Simulation summary

- Ag2ZrI8 (space group C2/m): r2SCAN+rVV10 number of electrons in occupied 4d states per Ag atom 9.8, barycentre of the filled part of the Ag 4d band referenced to the valence band edge Ev -3.30 eV, number of electrons in occupied 4d states per Zr atom 2.7, number of electrons in occupied 5p states per I atom 5.2, barycentre of the filled part of the I 5p band referenced to the valence band edge Ev -1.93 eV